DFT results

Q: What does r2SCAN on r2SCAN+rVV10 geometries give for a free-standing (001) film of 6 cation layers cut from anatase (I41/amd) TiO2 (2×2 cell, with 8 H2O taken up on each face per 57 Å² cell) (remark: not checked against measurements; these methods wrongly put other TiO2 phases below rutile)?
A: The relative energy (bulk P42/mnm rutile plus free H2O at 0 K taken as zero) is -289.6 meV per cation and the bulk energy of the corresponding polymorph with respect to rutile (P42/mnm) is -42.5 meV per cation.